With r²SCAN, we obtain for the (2 1 3) surface of Ta5Ge3 in I4/mcm a surface energy per unit area of 2.03 J/m². Calculations on PtFeSr2O6 in R-3 with HSE (remark: the magnetic order is undecided) yield a maximum local magnetic moment of 3.98 μ_B, a magnetic polarization J of 0.10 T and an energy change from FM to the most stable non-FM ordering of -1 meV per magnetic atom. Calculations on the (1 0 0) surface of MnZrSi2 in Immm with r²SCAN yield a surface energy per unit area of 1.82 J/m². With r2SCAN+rVV10, we obtain for the (100) surface of BaSiTe3 in P-1 an ionization potential (IP) of 4.63 eV.